Computed values

GaAl₃PNAs₂ in Amm2 was studied in vdW-DF-cx, where its ΔE_mix vs. Amm2 Al₃GaN₂As₂ and Amm2 Al₃GaP₂As₂ equals 80.85 meV/atom.